Computed values

crystal  space group  case  functional  result
HfIr2Ga  Fmmm  -  HSE06 hybrid DFT  bulk modulus 239 GPa
Cs2LiMnH6  P-3  neutral H interstitial, 30-atom cell  DFT (PBEsol)  net spin moment of the cell 4.999 μB; largest spin moment on one atom 2.047 μB